First-principles data

A free-standing 2D crystal of LuTlPI (#160) (2-layer) was studied in DFT-PBEsol (remark: doubtful), where its ionization potential equals 5.31 eV.